Calculated properties

With vdW-DF2, we obtain for imidazole adsorbed on bare θ-TaN(0001), ending in Ta (molecular adsorption, coverage 1.12 nm⁻²) (remark: the surface is metastable, as it has a lower form) a minimum N-Ta distance between adsorbate N and surface Ta of 2.11 Å.